Calculated properties

When MgTi$_2$Pt$_2$ intermetallic (Immm) (in the MgSc$_2$Pt$_2$ lattice) is calculated with revTPSS, the magnetic moment per atom is 0.2 μB/atom.